double-layer BaCNSCl(H2O) by r2SCAN+rVV10 -> ideal work of separation 0.556 J/m2, interlayer shear stiffness 21.6 GPa/nm, interlayer distance between facing atomic planes 0.295 Å
a-B2Si2O7/GaN stack by r2SCAN with hybrid band edges (remark: a learned potential made the glass) -> valence band discontinuity (hole barrier) 3.136 eV
BaO-ended BaTiO3(001) (cubic perovskite structure)/Pd(001) interface by r2SCAN+rVV10 (remark: the interface didn't stay intact) -> equilibrium interface separation deq 2.31 Å
C2/m CuAl(10-1) on P-3m1 BaMg2Sb2(0001) by r2SCAN+rVV10 (remark: this method failed a lab check: work of separation) -> work of separation W_sep 1.53 J/m2
NiAl(110) on HfO2(111) (baddeleyite structure) by r2SCAN+rVV10 with HSE06 band edges -> n-type Schottky barrier 1.67 eV
Pm-3m Pd3Sn(110)/I41/amd HfSiO4(101) junction by r2SCAN+rVV10 -> minimum distance across the interface d_min 2.20 Å, dipole potential step across the interface 0.22 eV
In0.125Ga0.875Sb/GaSb on GaSb(110) by HSE06 + SOC -> conduction band offset of the second layer with respect to the first layer 0.064 eV, valence band offset of the first layer with respect to the second layer 0.059 eV, calculated band gap Eg of the first layer 0.470 eV, calculated band gap Eg of the second layer 0.593 eV
TiSi(010)/Si(110) interface with Pt substituted for Ti, 1.59×10¹⁴ per cm² by DFT (r2SCAN) (remark: another sort of site lies lower; a nearly equal site gives another shift; an idealized interface; this method failed its lab check) -> ΔφBn, doped minus clean interface -0.03 eV
Fd-3m C(110)/Fd-3m La2Hf2O7(110) junction by r2SCAN+rVV10 -> minimum distance across the interface d_min 1.38 Å
Cmcm TiSi2(010)/I-42d AgInTe2(110) junction by r2SCAN+rVV10 -> minimum distance across the interface d_min 2.58 Å, dipole potential step across the interface -0.94 eV
AlxGa1−xSb (x = 0.8125)/InxAl1−xSb (x = 0.0625) heterojunction, strained to InAs (110) by HSE06 + SOC -> conduction band offset of the second layer with respect to the first layer -0.063 eV, valence band offset of the first layer with respect to the second layer 0.020 eV, calculated band gap Eg of the first layer 1.306 eV, calculated band gap Eg of the second layer 1.264 eV
I4/mmm MoSi2(001) on Pm-3m NbO(100) by r2SCAN+rVV10 -> work of separation W_sep 3.94 J/m2, minimum distance across the interface d_min 2.44 Å, contact potential across the interface 1.56 eV
Ca5Si3 on Si(111), with segregated Al by DFT (r2SCAN) -> interfacial energy 0.39 J/m2
P21/c La2Si2O7(011) covered by Pm-3m VRh3(110) by r2SCAN+rVV10 with HSE06 band edges (remark: this method failed a lab check: a barrier's change between two metals on one substrate) -> n-type Schottky barrier 3.11 eV, p-type Schottky barrier 3.83 eV
I41/amd CaCrO4(110) covered by Pnma Cr3C(001) by r2SCAN+rVV10 with HSE06 band edges (remark: this method failed a lab check: a barrier's change between two metals on one substrate) -> n-type Schottky barrier 0.33 eV, p-type Schottky barrier 3.23 eV
Si1−xGex (x = 0.40625)/Si0.21875Ge0.65625Sn0.125 heterojunction, strained to Si0.25Ge0.75 (001) by HSE06 + SOC -> conduction band offset of the second layer with respect to the first layer 0.319 eV, valence band offset of the first layer with respect to the second layer -0.519 eV, calculated band gap Eg of the first layer 0.772 eV, calculated band gap Eg of the second layer 0.572 eV
Nb in place of Ti at the interface of C49-TiSi2(010) on Si0.5Ge0.5(001), 1.62×10¹⁴ per cm² by DFT (r2SCAN) (remark: an idealized interface; this method failed its lab check) -> ΔE (substituting for Si in bulk Si0.5Ge0.5, relative to the main interface site) 4.41 eV, energy of an interstitial in bulk Si0.5Ge0.5 relative to the main interface site 4.47 eV, relative energy of a dopant substituting for Ti in the 2nd atomic layer of C49-TiSi2 (main interface site = 0) 0.00 eV, impurity energy on the titanium sublattice deep inside C49-TiSi2, measured from the main interface site 0.32 eV
a-SiO2/largely crystalline HfO2 with a mixed SrO_x–MgO_x layer (75% Sr, 25% Mg) by r2SCAN with HSE06's opening (remark: a learned potential made the glass) -> calculated band gap Eg of the slab 4.797 eV
F-43m CuBr(110)/Fd-3m Ge(110) heterojunction by r2SCAN+rVV10 with dielectric-dependent hybrid r2SCAN band edges (remark: not checked against measurements) -> valence band offset of the film with respect to the substrate -1.40 eV, conduction band offset of the film with respect to the substrate 0.67 eV [observed: the interface of Ge with CuBr: valence band offset 0.7 eV (Ge's edge is the higher, photoemission), conduction band offset 1.6 eV (in size, photoemission)]
InxAl1−xAs (x = 0.6875)/Al0.5625Ga0.4375As0.4375Sb0.5625 heterojunction, strained to InP (001) by HSE06 + SOC -> conduction band offset of the second layer with respect to the first layer 0.787 eV, valence band offset of the first layer with respect to the second layer -0.341 eV, calculated band gap Eg of the first layer 1.003 eV, calculated band gap Eg of the second layer 1.449 eV
interfacial Co occupying the Ti site in the C54-TiSi2(111)/Si(001) contact, 1.12×10¹⁴ per cm² by DFT (r2SCAN) (remark: an idealized interface; this method failed its lab check) -> dopant energy at the interface minus that in bulk C54-TiSi2 -1.46 eV, ΔφBn, doped minus clean interface 0.14 eV
HfO2(101) (tetragonal zirconia structure)/Pd(001) interface by r2SCAN+rVV10 with HSE06 band edges -> n-type Schottky barrier 2.92 eV
substitutional Si on the Ge site at the GeO2/Ge(001) interface, 1.55×10¹⁴ per cm² by hybrid DFT (HSE06) (remark: an idealized interface; this method failed its lab check) -> ΔE_seg (bulk Ge → interface) -3.79 eV, ΔV_dopant (electron energy, GeO2 − Ge) -0.02 eV
substitutional Fe impurity (Al or Ga site) at the Al0.25Ga0.75As/GaAs(001) interface, 1.56×10¹⁴ per cm² by hybrid DFT (HSE06) -> ΔE (substituting for Ga in bulk GaAs, relative to the main interface site) 0.01 eV, ΔE vs. main interface site (Ga site, GaAs atomic layer 1) 0.01 eV, substitutional impurity energy on the gallium site in the second atomic plane of Al0.25Ga0.75As, referenced to the principal interface site 0.00 eV, ΔE (substituting for Ga in bulk Al0.25Ga0.75As, relative to the main interface site) 0.01 eV